Simulation summary

Within HSE06, hexagonal NaZn4As3 (P6_3/mmc) is found to have a calculated band gap of 0.40 eV.
NiAs-type ZrTe was studied in r2SCAN, where its mean Bader charge (Zr) equals 1.35 e and its mean Bader charge (Te) equals -1.35 e.